DFT results

monoclinic K2Cr2UTe6 in C2/m / r2SCAN+rVV10 / nearest neighbours (Cr–Te) 2.78 Å / nearest neighbours (U–Te) 3.04 Å / nearest neighbours (K–Te) 3.45 Å
orthorhombic Cu2Au4Ge in Cmmm / DFT (r2SCAN) / nearest neighbours (Cu–Ge) 2.51 Å / nearest neighbours (Au–Ge) 2.63 Å / nearest neighbours (Cu–Au) 2.68 Å